MnNbO4 (space group I-4m2, No. 119) / r2SCAN+U / plasma frequency 0.27 eV / rms Fermi velocity 1.40 ×10⁵ m/s / lowest plasma frequency 0.18 eV / highest plasma frequency 0.31 eV / spin polarisation of current 100 %
Cs3AcNp2Te6 (space group C2/m, No. 12) / r2SCAN+rVV10 shifted to the HSE06 gap / theoretical onset above band gap 0.49 eV / onset of direct absorption at 10 per μm 2.50 eV / direct absorption at 589 nm 1.3 per μm / efficiency of an ideal solar cell 0.5 μm thick by direct absorption 15.0 %